{"formula": "TaCrO4", "sg": "Cmmm", "case": "-3% biaxial strain in the (001) plane, {001} in the parent tetragonal cell", "xc": "DFT (PBEsol)", "calculated E_gap (HOMO-LUMO) [eV]": 0.000}
{"formula": "ordered Ga0.125Al0.875As", "sg": "P-4m2", "case": "silicon on the aluminum site (site 3 of 3), sublattice concentration 1/14", "xc": "r²SCAN0", "calculated E_gap (HOMO-LUMO) [eV]": 0.000}
{"formula": "ScGa2N3", "sg": "P6_3mc", "case": "silicon on the nitrogen site (next to 3 Ga and 1 Sc), sublattice concentration 1/24", "xc": "vdW-DF-cx", "calculated E_gap (HOMO-LUMO) [eV]": 0.000}
{"formula": "C", "case": "nanosheet", "xc": "BLYP", "calculated E_gap (HOMO-LUMO) [eV]": 0.000}
{"formula": "ordered Ge1.5Si1.5N4", "sg": "C2", "case": "oxygen on the nitrogen site (site 1 of 4), O doping level: 6.25%", "xc": "HSE06@PBE", "calculated E_gap (HOMO-LUMO) [eV]": 1.125, "highest spin magnetic moment among all atomic sites [μ_B]": 0.213}
{"formula": "beta-MoSi2", "sg": "P6_222", "case": "niobium on the molybdenum site, sublattice concentration 1/9", "xc": "DFT (PBEsol)", "calculated E_gap (HOMO-LUMO) [eV]": 0.000}
{"formula": "NiRuGeSi", "sg": "P2_1", "case": "neutral germanium vacancy, 32-atom supercell", "xc": "r2SCAN meta-GGA", "calculated E_gap (HOMO-LUMO) [eV]": 0.000}
{"formula": "ordered Ge0.0625Si0.9375", "sg": "P3m1", "case": "phosphorus on the silicon site (site 1 of 15), sublattice concentration 1/45", "xc": "DFT-LDA", "calculated E_gap (HOMO-LUMO) [eV]": 0.000}
{"formula": "PtTiSi", "sg": "Pnma", "case": "neutral platinum-on-silicon antisite defect, 24-atom supercell", "xc": "DFT-LDA", "calculated E_gap (HOMO-LUMO) [eV]": 0.000}
{"formula": "ordered W0.5Mo0.5S0.5Te1.5", "sg": "P3m1", "case": "indium on the molybdenum site, sublattice concentration 1/4", "xc": "r2SCAN meta-GGA", "calculated E_gap (HOMO-LUMO) [eV]": 0.000}
{"formula": "ordered MoSTe0.5Se0.5", "sg": "P3m1", "case": "neutral sulfur vacancy (site 4 of 4), 36-atom supercell", "xc": "DFT-LDA", "calculated E_gap (HOMO-LUMO) [eV]": 0.000}
{"formula": "ordered In0.5Al0.5As0.5Sb0.5", "sg": "Pmm2", "xc": "PBEsol+D3", "calculated E_gap (HOMO-LUMO) [eV]": 0.183}
{"formula": "ordered CoGe0.125Si0.875", "sg": "R3", "case": "nickel on the cobalt site (site 4 of 4), sublattice concentration 1/16", "xc": "DFT (PBEsol)", "calculated E_gap (HOMO-LUMO) [eV]": 0.000}
{"formula": "BiSbS3", "sg": "Cm", "case": "Cd substituting for Bi (3-fold site), 1 in 6", "xc": "HSE03", "calculated E_gap (HOMO-LUMO) [eV]": 0.192, "highest spin magnetic moment among all atomic sites [μ_B]": 0.138}
{"formula": "ordered Sn0.25Ge0.75", "sg": "P6_3mc", "xc": "HSE06 hybrid DFT", "remark": "doubtful: the step to a band edge, which was taken from another method's bands, may not hold here", "calculated E_gap (HOMO-LUMO) [eV]": 0.000}
{"formula": "PbS2", "sg": "Ibam", "case": "under +1% of biaxial strain in the (100) plane", "xc": "DFT (PBE)", "calculated E_gap (HOMO-LUMO) [eV]": 0.074}
{"formula": "ordered GeS0.5Se0.5", "sg": "P2_1/m", "case": "antimony on the selenium site, Sb doping level: 25%", "xc": "DFT-LDA", "calculated E_gap (HOMO-LUMO) [eV]": 0.000}
{"formula": "ordered GeS0.4Te0.6", "sg": "Cm", "case": "aluminum on the germanium site (site 5 of 5), Al doping level: 20%", "xc": "SCAN", "calculated E_gap (HOMO-LUMO) [eV]": 0.000}
{"formula": "IrSi", "sg": "P2_13", "case": "neutral silicon vacancy, 32-atom supercell", "xc": "PW91", "calculated E_gap (HOMO-LUMO) [eV]": 0.000}
{"formula": "ordered Ge0.75Si0.25", "sg": "P6_3mc", "case": "aluminum on the germanium site (next to 1 Ge and 3 Si), 16.7% Al doping, -1.6% biaxial strain in the (0001) plane", "xc": "DFT (PBE)", "calculated E_gap (HOMO-LUMO) [eV]": 0.000}
{"formula": "ordered PbSn2S1.5Se1.5", "sg": "Pm", "xc": "DFT (PBEsol)", "calculated E_gap (HOMO-LUMO) [eV]": 0.031}
{"formula": "ordered HgTe0.75Se0.25", "sg": "P-43m", "case": "zinc on the mercury site, sublattice concentration 1/16", "xc": "DFT (PBE)", "calculated E_gap (HOMO-LUMO) [eV]": 0.000}
{"formula": "trigonal Se", "sg": "P3_221", "case": "substitutional antimony atom, sublattice concentration 1/27", "xc": "RPBE+D3(BJ)", "calculated E_gap (HOMO-LUMO) [eV]": 0.000}
{"formula": "tetragonal WO3", "sg": "P4/nmm", "case": "neutral copper in an interstitial position, 32-atom supercell", "xc": "r2SCAN meta-GGA", "calculated E_gap (HOMO-LUMO) [eV]": 0.000}